DFT results

The open step along [11-2] on the (111) surface of Ni [Fm-3m] (unreconstructed, one layer high) was studied in PBEsol (remark: the same calculation in r2SCAN+rVV10 missed its lab check), where its ratio of this step's formation energy per length to that of the close-packed B-type step with a triangular microfacet equals 1.19 and its isolated-step energy per unit length (extrapolated from terrace widths of 4.9 to 12.2 Å) equals 200.1 meV/Å.